First-principles data

Calculations on Zn2HgTe3 [#156] with M11-L yield a conduction-band effective mass of 0.15 m₀.